DFT-r2SCAN gives a (010) slab of GaBiO4 (Cmmm) (10.1 Å slab) an ionisation energy of 7.97 eV.

DFT-r2SCAN gives a (11-20) slab of CaZnGe (P-6m2) (8.4 Å slab) an ionisation energy of 3.60 eV.

DFT-HSE06 gives a (10-10) slab of alpha-UO3 (P-3m1) (16.3 Å slab) an ionisation energy of 8.29 eV.

r2SCAN+D3(BJ)-ATM gives the (100) surface of LaSeO3F (P-1) (9.2 Å film) an ionisation energy of 7.20 eV.